Simulation summary

compound	case	method	remark	result
a-SiO2 (4.1 OH/nm²)	reaction O-[C8H11O2Si]* + HfCl4 → O-HfCl3* + [C8H11O2Si]Cl at a full inhibitor layer of trimethoxy(phenyl)silane (bound by SiPh(OMe)3 + H* → SiC8H11O2* + CH4O; 2.1 per nm²), less one molecule per cell,, 1.45 nm² supercell	r2SCAN+rVV10	one patch of a glass that a learned potential made; the reference layer relaxed to a lower form; the slab has a lower form	reacting Si-Cl distance at the transition state 2.29 Å; reacting Hf-O distance at the transition state 2.14 Å; reacting Si-O distance at the transition state 2.22 Å; reacting Hf-Cl distance at the transition state 2.58 Å
a-Ta2O5 (4.7 OH/nm²)	reaction O-[C4H12NSi]* + MoCl5 → O-MoCl4* + [C4H12NSi]Cl at a full inhibitor layer of bis(dimethylamino)dimethylsilane (bound by SiMe2(NMe2)2 + H* → SiC4H12N* + C2H7N; 3.1 per nm²), less one molecule per cell,, 1.27 nm² supercell	r2SCAN+rVV10	an unconfirmed saddle; one patch of a glass that a learned potential made; other bonds change too; the slab has a lower form	reacting Si-Cl distance at the transition state 2.49 Å; reacting Mo-O distance at the transition state 1.73 Å; reacting Si-O distance at the transition state 2.04 Å; reacting Mo-Cl distance at the transition state 2.53 Å
a-HfO2 (6.7 OH/nm²)	reaction O-[C3H9Si]* + MoCl5 → O-MoCl4* + [C3H9Si]Cl at a full inhibitor layer of (dimethylamino)trimethylsilane (bound by SiMe3(NMe2) + H* → SiC3H9* + C2H7N; 2.5 per nm²), less one molecule per cell,, 1.19 nm² supercell	r2SCAN+rVV10	one patch of a glass that a learned potential made; other bonds change too	reacting Si-Cl distance at the transition state 2.41 Å; reacting Mo-O distance at the transition state 1.77 Å; reacting Si-O distance at the transition state 2.09 Å; reacting Mo-Cl distance at the transition state 2.56 Å
amorphous Si3N4 with surface densities of 4.3 NH2 and 4.3 NH per nm²	reaction N-[C3H7Cl2Si]* + HfCl4 → N-HfCl3* + [C3H7Cl2Si]Cl at a full inhibitor layer of trichloro(propyl)silane (bound by Si(nPr)Cl3 + H* → SiC3H7Cl2* + HCl; 2.6 per nm²), 1.16 nm² supercell	r2SCAN+rVV10	one patch of a glass that a learned potential made; the slab has a lower form	reacting Si-Cl distance at the transition state 2.22 Å; reacting Hf-N distance at the transition state 2.43 Å; reacting Si-N distance at the transition state 2.14 Å; reacting Hf-Cl distance at the transition state 2.58 Å
a-TiO2 (4.1 OH/nm²)	reaction O-[C4H12NSi]* + TiCl4 → O-TiCl3* + [C4H12NSi]Cl* at a full inhibitor layer of bis(dimethylamino)dimethylsilane (bound by SiMe2(NMe2)2 + H* → SiC4H12N* + C2H7N; 2.0 per nm²), 1.46 nm² supercell	r2SCAN+rVV10	one patch of a glass that a learned potential made	reacting Si-Cl distance at the transition state 2.34 Å; reacting Ti-O distance at the transition state 1.88 Å; reacting Si-O distance at the transition state 2.03 Å; reacting Ti-Cl distance at the transition state 2.58 Å
native copper oxide modeled as Cu2O(100) with 5.6 bridging OH nm⁻²	reaction O-[C4H12NSi]* + MoCl5 → O-MoCl4* + [C4H12NSi]Cl at a full inhibitor layer of bis(dimethylamino)dimethylsilane (bound by SiMe2(NMe2)2 + H* → SiC4H12N* + C2H7N; 1.4 per nm²), less one molecule per cell,, 1.43 nm² supercell	r2SCAN+rVV10	-	reacting Si-Cl distance at the transition state 2.32 Å; reacting Mo-O distance at the transition state 2.09 Å; reacting Si-O distance at the transition state 2.09 Å; reacting Mo-Cl distance at the transition state 2.43 Å
hydroxylated m-ZrO2(-111) surface (4.5 bridging OH/nm²)	reaction O-[C3H9Si]* + HfCl4 → O-HfCl3* + [C3H9Si]Cl at a full inhibitor layer of (dimethylamino)trimethylsilane (bound by SiMe3(NMe2) + H* → SiC3H9* + C2H7N; 3.0 per nm²), 1.33 nm² supercell	r2SCAN+rVV10	-	reacting Si-Cl distance at the transition state 2.33 Å; reacting Hf-O distance at the transition state 2.00 Å; reacting Si-O distance at the transition state 2.04 Å; reacting Hf-Cl distance at the transition state 2.55 Å